* NF₃/(2×2)-O/Ir(111) with a quarter monolayer of fcc-site O, molecularly adsorbed at 0.98 per nm²: r2SCAN+rVV10 (remark: at best metastable, as a reacted form is lower in r2SCAN+rVV10) d_min(N_ads-Ir_surf) 2.07 Å, largest adsorption-induced change in F-N bond length 0.007 Å